{"compound": "SrZnSn2", "space_group": "P21/m", "method": "r2SCAN", "ε2 at 0.5 eV excluding the intraband (Drude) term": 27, "ε2 at 0.75 eV excluding the intraband (Drude) term": 21, "ε2 at 1 eV excluding the intraband (Drude) term": 16, "ε2 at 1.25 eV excluding the intraband (Drude) term": 16, "ε2 at 1.5 eV excluding the intraband (Drude) term": 13, "ε2 at 2 eV excluding the intraband (Drude) term": 17}
{"compound": "MgZr2Ga9", "space_group": "P4/mmm", "method": "r2SCAN", "ε2 at 3 eV excluding the intraband (Drude) term": 17, "ε2 at 5 eV excluding the intraband (Drude) term": 8.0}
{"compound": "Ba3MgIn", "space_group": "Cmcm", "method": "r2SCAN", "ε2 at 3 eV excluding the intraband (Drude) term": 4.9, "ε2 at 5 eV excluding the intraband (Drude) term": 2.2}
{"compound": "Mg4TaRh5", "space_group": "P4/mmm", "method": "r2SCAN", "ε2 at 3 eV excluding the intraband (Drude) term": 10, "ε2 at 5 eV excluding the intraband (Drude) term": 8.7}
{"compound": "VCoNiZn", "space_group": "P4mm", "method": "r2SCAN", "ε2 at 0.5 eV excluding the intraband (Drude) term": 33, "ε2 at 0.75 eV excluding the intraband (Drude) term": 34, "ε2 at 1 eV excluding the intraband (Drude) term": 25, "ε2 at 1.25 eV excluding the intraband (Drude) term": 23, "ε2 at 1.5 eV excluding the intraband (Drude) term": 24, "ε2 at 2 eV excluding the intraband (Drude) term": 24}
{"compound": "Ir4ZnAl3", "space_group": "R-3m", "method": "r2SCAN", "ε2 at 3 eV excluding the intraband (Drude) term": 11, "ε2 at 5 eV excluding the intraband (Drude) term": 7.4}
{"compound": "LaCuZn", "space_group": "P-62m", "method": "r2SCAN", "ε2 at 0.5 eV excluding the intraband (Drude) term": 120, "ε2 at 0.75 eV excluding the intraband (Drude) term": 63, "ε2 at 1 eV excluding the intraband (Drude) term": 40, "ε2 at 1.25 eV excluding the intraband (Drude) term": 29, "ε2 at 1.5 eV excluding the intraband (Drude) term": 20, "ε2 at 2 eV excluding the intraband (Drude) term": 20}
{"compound": "Cr2AlC", "space_group": "R3m", "method": "r2SCAN", "ε2 at 3 eV excluding the intraband (Drude) term": 16, "ε2 at 5 eV excluding the intraband (Drude) term": 14}
{"compound": "RbHg2", "space_group": "Imma", "method": "r2SCAN", "ε2 at 3 eV excluding the intraband (Drude) term": 11, "ε2 at 5 eV excluding the intraband (Drude) term": 2.7}
{"compound": "Sr3Pd4Si2", "space_group": "C2/m", "method": "r2SCAN", "ε2 at 0.5 eV excluding the intraband (Drude) term": 50, "ε2 at 0.75 eV excluding the intraband (Drude) term": 28, "ε2 at 1 eV excluding the intraband (Drude) term": 23, "ε2 at 1.25 eV excluding the intraband (Drude) term": 19, "ε2 at 1.5 eV excluding the intraband (Drude) term": 18, "ε2 at 2 eV excluding the intraband (Drude) term": 8.6}
{"compound": "Au2InGa2", "space_group": "P63/mmc", "method": "r2SCAN", "ε2 at 3 eV excluding the intraband (Drude) term": 10, "ε2 at 5 eV excluding the intraband (Drude) term": 3.6}
{"compound": "Sm2Pd2Cd", "space_group": "P4/mbm", "method": "r2SCAN", "ε2 at 0.5 eV excluding the intraband (Drude) term": 70, "ε2 at 0.75 eV excluding the intraband (Drude) term": 63, "ε2 at 1 eV excluding the intraband (Drude) term": 41, "ε2 at 1.25 eV excluding the intraband (Drude) term": 24, "ε2 at 1.5 eV excluding the intraband (Drude) term": 18, "ε2 at 2 eV excluding the intraband (Drude) term": 12}
{"compound": "VRhAl2", "space_group": "P4/mmm", "method": "r2SCAN", "ε2 at 3 eV excluding the intraband (Drude) term": 13, "ε2 at 5 eV excluding the intraband (Drude) term": 6.3}
{"compound": "Mg3CuAu4", "space_group": "P4/mmm", "method": "r2SCAN", "ε2 at 0.5 eV excluding the intraband (Drude) term": 96, "ε2 at 0.75 eV excluding the intraband (Drude) term": 34, "ε2 at 1 eV excluding the intraband (Drude) term": 29, "ε2 at 1.25 eV excluding the intraband (Drude) term": 27, "ε2 at 1.5 eV excluding the intraband (Drude) term": 20, "ε2 at 2 eV excluding the intraband (Drude) term": 10}
{"compound": "Ca2Mg3Ag", "space_group": "P63/mmc", "method": "r2SCAN", "ε2 at 3 eV excluding the intraband (Drude) term": 3.8, "ε2 at 5 eV excluding the intraband (Drude) term": 3.5}
{"compound": "BaCuSe2", "space_group": "P4/nmm", "method": "r2SCAN+rVV10", "ε2 at 3 eV excluding the intraband (Drude) term": 1.7, "ε2 at 5 eV excluding the intraband (Drude) term": 9.8}
{"compound": "Pt2GaGe", "space_group": "Pmmn", "method": "r2SCAN", "ε2 at 0.5 eV excluding the intraband (Drude) term": 28, "ε2 at 0.75 eV excluding the intraband (Drude) term": 12, "ε2 at 1 eV excluding the intraband (Drude) term": 9.5, "ε2 at 1.25 eV excluding the intraband (Drude) term": 11, "ε2 at 1.5 eV excluding the intraband (Drude) term": 15, "ε2 at 2 eV excluding the intraband (Drude) term": 12}
{"compound": "NiGa5", "space_group": "I4/mcm", "method": "r2SCAN", "ε2 at 3 eV excluding the intraband (Drude) term": 22, "ε2 at 5 eV excluding the intraband (Drude) term": 5.6}
{"compound": "LaNi4CuGa2", "space_group": "R-3m", "method": "r2SCAN", "ε2 at 3 eV excluding the intraband (Drude) term": 9.9, "ε2 at 5 eV excluding the intraband (Drude) term": 6.1}
{"compound": "Y6InGe2Te3", "space_group": "C2/m", "method": "r2SCAN+rVV10", "ε2 at 0.5 eV excluding the intraband (Drude) term": 26, "ε2 at 0.75 eV excluding the intraband (Drude) term": 18, "ε2 at 1 eV excluding the intraband (Drude) term": 16, "ε2 at 1.25 eV excluding the intraband (Drude) term": 14, "ε2 at 1.5 eV excluding the intraband (Drude) term": 12, "ε2 at 2 eV excluding the intraband (Drude) term": 9.3}
{"compound": "CaRhPdGa2", "space_group": "I-4m2", "method": "r2SCAN", "ε2 at 0.5 eV excluding the intraband (Drude) term": 49, "ε2 at 0.75 eV excluding the intraband (Drude) term": 31, "ε2 at 1 eV excluding the intraband (Drude) term": 31, "ε2 at 1.25 eV excluding the intraband (Drude) term": 25, "ε2 at 1.5 eV excluding the intraband (Drude) term": 19, "ε2 at 2 eV excluding the intraband (Drude) term": 20}
{"compound": "A7 P", "space_group": "R-3m", "method": "r2SCAN+rVV10", "ε2 at 0.5 eV excluding the intraband (Drude) term": 19, "ε2 at 0.75 eV excluding the intraband (Drude) term": 36, "ε2 at 1 eV excluding the intraband (Drude) term": 49, "ε2 at 1.25 eV excluding the intraband (Drude) term": 49, "ε2 at 1.5 eV excluding the intraband (Drude) term": 44, "ε2 at 2 eV excluding the intraband (Drude) term": 37}
{"compound": "Ca2Ir3PtGe4", "space_group": "P-4m2", "method": "r2SCAN", "ε2 at 3 eV excluding the intraband (Drude) term": 8.3, "ε2 at 5 eV excluding the intraband (Drude) term": 6.5}
{"compound": "La3Rh7P4", "space_group": "C2/m", "method": "r2SCAN", "ε2 at 0.5 eV excluding the intraband (Drude) term": 44, "ε2 at 0.75 eV excluding the intraband (Drude) term": 37, "ε2 at 1 eV excluding the intraband (Drude) term": 29, "ε2 at 1.25 eV excluding the intraband (Drude) term": 26, "ε2 at 1.5 eV excluding the intraband (Drude) term": 24, "ε2 at 2 eV excluding the intraband (Drude) term": 20}